Task: estimate the RPBE at r2SCAN's lattice result for the V_O–B_Si complex in alpha-quartz SiO2 (charge +1, C1 symmetry).
Answer: mean B–O distance (defect B to 3 O neighbours) 1.379 Å

Task: estimate the r2SCAN meta-GGA result for the F_O–B_Mg complex in rock salt MgO (charge +1, Cs symmetry).
Answer: mean B–O distance (defect B to 3 O neighbours) 1.541 Å, length of the shortest F–Mg bond at the defect center 2.000 Å and total spin moment m_spin 1 μB